At the DFT (r2SCAN) level, orthorhombic MgHf2In3 (space group Cmmm, orthorhombic) shows a mean Bader basin volume (Mg) of 6.8 Å³, a mean Bader basin volume (Hf) of 19.3 Å³ and a mean Bader basin volume (In) of 27.5 Å³.
According to DFT (r2SCAN), Sc6HfIn (space group P4/mmm) has a mean Bader basin volume (Sc) of 17.2 Å³, a mean Bader basin volume (Hf) of 44.7 Å³ and a mean Bader basin volume (In) of 40.9 Å³.
According to DFT (r2SCAN), tetragonal Mg3ZrPt4 (space group P4/mmm, tetragonal) has a mean Bader basin volume (Mg) of 5.1 Å³, a mean Bader basin volume (Zr) of 13.0 Å³ and a mean Bader basin volume (Pt) of 25.2 Å³.
At the r2SCAN+U+rVV10 level, monoclinic SrCdMn2Cl8 (space group P2/m, monoclinic) shows a mean Bader basin volume (Sr) of 18.1 Å³, a mean Bader basin volume (Cd) of 16.0 Å³, a mean Bader basin volume (Mn) of 11.7 Å³ and a mean Bader basin volume (Cl) of 30.1 Å³.
At the DFT (r2SCAN) level, hexagonal LaRh4B (space group P6/mmm, hexagonal) shows a mean Bader basin volume (La) of 19.5 Å³, a mean Bader basin volume (Rh) of 16.8 Å³ and a mean Bader basin volume (B) of 7.1 Å³.
At the r2SCAN+rVV10 level, KPmSe2 (space group R-3m) shows a mean Bader basin volume (K) of 21.4 Å³, a mean Bader basin volume (Pm) of 19.4 Å³ and a mean Bader basin volume (Se) of 39.7 Å³.
At the DFT (r2SCAN) level, hexagonal TaCo3B2 (space group P6/mmm, hexagonal) shows a mean Bader basin volume (Ta) of 13.0 Å³, a mean Bader basin volume (Co) of 10.0 Å³ and a mean Bader basin volume (B) of 7.4 Å³.
At the DFT (r2SCAN) level, orthorhombic Rh4PdB2 (space group Ima2, orthorhombic) shows a mean Bader basin volume (Rh) of 14.5 Å³, a mean Bader basin volume (Pd) of 15.0 Å³ and a mean Bader basin volume (B) of 6.0 Å³.
At the DFT (r2SCAN) level, orthorhombic Ba3Pb5 (space group Cmcm, orthorhombic) shows a mean Bader basin volume (Ba) of 31.2 Å³ and a mean Bader basin volume (Pb) of 41.0 Å³.
At the r2SCAN+rVV10 level, Cs3NdTm2Se6 (space group C2/m) shows a mean Bader basin volume (Cs) of 36.7 Å³, a mean Bader basin volume (Nd) of 20.0 Å³, a mean Bader basin volume (Tm) of 15.5 Å³ and a mean Bader basin volume (Se) of 37.1 Å³.
According to DFT (r2SCAN), tetragonal CrMn2Ru (space group P4/mmm, tetragonal) has a mean Bader basin volume (Cr) of 12.6 Å³, a mean Bader basin volume (Mn) of 11.9 Å³ and a mean Bader basin volume (Ru) of 18.4 Å³.
At the DFT (r2SCAN) level, Sc6RhIr5 (space group Cmmm) shows a mean Bader basin volume (Sc) of 9.5 Å³, a mean Bader basin volume (Rh) of 21.4 Å³ and a mean Bader basin volume (Ir) of 24.0 Å³.
According to DFT (r2SCAN), FeCoRh (space group I4mm) has a mean Bader basin volume (Fe) of 10.4 Å³, a mean Bader basin volume (Co) of 11.2 Å³ and a mean Bader basin volume (Rh) of 15.9 Å³.
At the r2SCAN+rVV10 level, monoclinic C10H17N3O5S (space group P21, monoclinic) shows a mean Bader basin volume (C) of 8.7 Å³, a mean Bader basin volume (H) of 4.1 Å³, a mean Bader basin volume (O) of 16.9 Å³, a mean Bader basin volume (N) of 12.3 Å³ and a mean Bader basin volume (S) of 30.7 Å³.
At the r2SCAN+rVV10 level, Ca2IrSb2 (space group C2/m) shows a mean Bader basin volume (Ca) of 14.5 Å³, a mean Bader basin volume (Ir) of 29.1 Å³ and a mean Bader basin volume (Sb) of 32.9 Å³.
At the DFT (r2SCAN) level, tetragonal LiCoGa5 (space group P4/mmm, tetragonal) shows a mean Bader basin volume (Li) of 3.4 Å³, a mean Bader basin volume (Co) of 14.0 Å³ and a mean Bader basin volume (Ga) of 17.7 Å³.
At the DFT (r2SCAN) level, orthorhombic MgCr6Ge6 (space group Amm2, orthorhombic) shows a mean Bader basin volume (Mg) of 6.3 Å³, a mean Bader basin volume (Cr) of 12.1 Å³ and a mean Bader basin volume (Ge) of 20.3 Å³.
According to DFT (r2SCAN), orthorhombic CoZnSn (space group Pnma, orthorhombic) has a mean Bader basin volume (Co) of 13.4 Å³, a mean Bader basin volume (Zn) of 14.9 Å³ and a mean Bader basin volume (Sn) of 21.9 Å³.
At the DFT (r2SCAN) level, tetragonal YRh2Sb2 (space group P4/nmm, tetragonal) shows a mean Bader basin volume (Y) of 17.0 Å³, a mean Bader basin volume (Rh) of 21.3 Å³ and a mean Bader basin volume (Sb) of 22.4 Å³.
According to DFT (r2SCAN), trigonal Np2ONS (space group P3m1, trigonal) has a mean Bader basin volume (Np) of 18.3 Å³, a mean Bader basin volume (O) of 11.9 Å³, a mean Bader basin volume (N) of 14.3 Å³ and a mean Bader basin volume (S) of 24.5 Å³.
At the DFT (r2SCAN) level, monoclinic Ba3Pd4In7 (space group C2/m, monoclinic) shows a mean Bader basin volume (Ba) of 26.1 Å³, a mean Bader basin volume (Pd) of 25.5 Å³ and a mean Bader basin volume (In) of 24.9 Å³.
At the DFT (r2SCAN) level, orthorhombic NaBa3Eu3Si6O20 (space group Ama2, orthorhombic) shows a mean Bader basin volume (Na) of 9.6 Å³, a mean Bader basin volume (Ba) of 24.9 Å³, a mean Bader basin volume (Eu) of 15.1 Å³, a mean Bader basin volume (Si) of 2.8 Å³ and a mean Bader basin volume (O) of 16.9 Å³.
At the r2SCAN+rVV10 level, monoclinic Ba3Zn2Bi4 (space group C2/m, monoclinic) shows a mean Bader basin volume (Ba) of 30.0 Å³, a mean Bader basin volume (Zn) of 20.7 Å³ and a mean Bader basin volume (Bi) of 43.2 Å³.
According to DFT (r2SCAN), tetragonal BaIrZnGa2 (space group P4/mmm, tetragonal) has a mean Bader basin volume (Ba) of 28.0 Å³, a mean Bader basin volume (Ir) of 25.4 Å³, a mean Bader basin volume (Zn) of 19.1 Å³ and a mean Bader basin volume (Ga) of 20.7 Å³.